DFT results

orthorhombic ordered Zr0.5Ti0.5Ge in #38, (010) slab, 7.7 Å slab by PBE → DOS within ~0.2 eV of E_F 0.792 states/eV per atom